gaseous AlFBr, name: bromofluoroaluminium | ωB97M-V//ωB97X-D3(BJ) | Al-centred 3s character of the orbital holding the additional electron in the structurally relaxed anion: 54 % | Br-centred 4p character of the orbital holding the additional electron in the structurally relaxed anion: 19 % | Al-centred 3p character of the orbital holding the additional electron in the structurally relaxed anion: 17 % | F-centred 2p character of the orbital holding the additional electron in the structurally relaxed anion: 5 % | fraction of the relaxed anion's excess-electron orbital outside the occupied free-atom shells: 6 % | rms radius of the added electron's orbital at the anion equilibrium geometry: 2.1 Å